* gas-phase dissociative ionization e⁻ + GeH(NMe2)2 → Ge(NMe2)2 + H⁺ + 2 e⁻: B2GP-PLYP-D3(BJ)//ωB97X-D3(BJ) (remark: not checked against measurements) 0 K thermochemical limit for the reaction 14.82 eV
* free-electron attachment to vapor-phase InH(NH3) releasing one hydrogen atom and leaving In(NH3)⁻ as a loosely bound adduct of its fragments: B2GP-PLYP-D3(BJ)//ωB97X-D3(BJ) (remark: not checked against measurements) 0 K thermochemical limit for the reaction 2.37 eV